Computed values

We ran r²SCAN+rVV10 on SiH3(NiPr2) on bare θ-phase TaN(0001) terminating in Ta (intact molecule, surface coverage 1.12 nm^-2) (remark: the surface is metastable, as it has a lower form; at best metastable, as a reacted form is lower in r2SCAN+rVV10) and found that its minimum Si-Ta distance between adsorbate Si and surface Ta is 2.58 Å, its minimum N-Ta distance between adsorbate N and surface Ta is 2.37 Å, its minimum H-Ta distance between adsorbate H and surface Ta is 1.86 Å, its largest Δr(Si–H) upon adsorption is 0.227 Å, its largest Δr(Si–N) upon adsorption is 0.166 Å and its largest Δr(C–N) upon adsorption is 0.050 Å.
We ran RPBE on SiH4 adsorbed on bare Ta(110) (coverage 0.81 per nm², reacted: split into SiH (on Ta) and 3 × H (on Ta), 3 Si-H bonds opened) and found that its minimum Si-Ta distance between adsorbate Si and surface Ta is 2.56 Å.